DFT results

Crystal  System  Functional  Remark  Result
SiO2(101) (α-cristobalite, 4.9 single silanols/nm²)  band of the Si-O stretch of OH bonded to Hf and Si (one mode per cell) at the reacting site after the step O-H* + Hf(NEtMe)4 → O-Hf(NEtMe)3* + HNEtMe, 1.6 nm² supercell  rev-vdW-DF2  not checked against measurements; the product may have lower forms  infrared intensity per cell for polarization perpendicular to the surface 37 km/mol
gas-phase dissociation SeMe(NiPr2) → SeMe + NiPr2  -  PBE0-D3(BJ)//ωB97X-D3(BJ)  not checked against measurements  ΔE_diss(0 K) 1.90 eV